DFT results

We ran HSE06 on a vacancy of Ga next to a vacancy of O in beta-Ga2O3 [C2/m] (remark: v_Ga–v_O can rearrange into a lower defect) and found that its net spin moment (charge 0) is 1 μB and its net spin moment (charge -1) is 0 μB.

We ran r2SCAN+rVV10 on NaBr·2H₂O(001) [#14] (terminated by Na over H) and found that its filled surface states above valence top is 0.29 eV and its tensile surface stress averaged over directions is 0.2 N/m.

We ran HSE06 on As1 Mg1 S3 [#12] and found that its calculated layer band gap is 3.33 eV.

We ran r2SCAN with HSE06 band edges on the point defect Sc(Mg) in rubidium magnesium hydride (Rb₄Mg₃H₁₀) [#64] (8f (0, 0.12, 0.84)) and found that its transition level above valence band (+1/0) is 2.86 eV, its transition level below conduction band (+1/0) is 1.60 eV, its transition level above valence band (0/-1) is 4.19 eV and its transition level below conduction band (0/-1) is 0.28 eV.

When the (110) surface of Tb4Bi3 [I-43d] (ending in half a plane of Tb over Bi) is calculated with r2SCAN+rVV10, the outer atoms move out from slab middle (Tb) is -0.38 Å.

When Ho on Mg's site in Mg3TeO6 [R3] (site 3a at 0 0 0.49) is calculated with r2SCAN with HSE06 band edges (remark: further charges may be stable), the unpaired electrons outside 4f shells (charge +1) is 0.00 and the unpaired electrons outside 4f shells (charge 0) is 1.

We ran r2SCAN on Ag2 Ba1 Ge1 S4(001) [#121] (terminated by half a layer of Ag over 2 S) and found that its surface energy is 0.35 J/m².

We ran PBE0 on the (P(Si) + Oᵢ) complex in beta-silicon nitride (remark: the host may rearrange around P_Si–O_i(-3); the host may rearrange around O_i(-2)) and found that its binding energy (positive if they attract) (P_Si(-1) + O_i(-2) → P_Si–O_i(-3)) is 0.15 eV.

When a (112) slab of La-Au-Ga-Al compound La₂Au₃Ga₄Al [#115] (terminated by AuGa over La₂AuGa₂Al) is calculated with r2SCAN, the outer atoms move out from slab middle (Ga) is -0.12 Å and the outer atoms move out from slab middle (Au) is -0.31 Å.

When the (104) surface of Be(H2PO2)2 [P41212] (ending in H over H4O) is calculated with r2SCAN+rVV10, the outer atoms move out from slab middle (H) is -0.15 Å.

When a (101̄) slab of barium indium phosphide (BaIn₂P₂) [#11] (terminated by In over 2 P) is calculated with r2SCAN+rVV10, the surface energy is 0.73 J/m².

We ran r2SCAN on the neutral point defect V(Li) in Li1 O9 P3 Pb1 [#2] (lithium chemical potential at its upper limit) and found that its defect formation energy is 6.02 eV.

When the point defect Mg(Ga) in Cu1 Ga1 Se1 Te1 [#9] (defect formation energy minimized over growth conditions) is calculated with r2SCAN+rVV10 with HSE06 band edges, the formation energy with Fermi level in mid gap is 0.31 eV.

We ran r2SCAN+rVV10 on Bi1 Ge4 Te5(013) [#71] (terminated by half a layer of Te over Ge) and found that its tensile surface stress averaged over directions is 0.1 N/m.

When Co1 O10 P2 Ti2 [#14] is calculated with r2SCAN+U, the net moment is 0.20 μB per atom.

When the point defect Br(Se) in rubidium gold selenide (RbAuSe) [#63] (defect formation energy minimized over growth conditions) is calculated with r2SCAN+rVV10 with HSE06 band edges, the formation energy with Fermi level at valence band top (charge +1) is 1.27 eV and the formation energy with Fermi level at valence band top (charge -1) is 3.66 eV.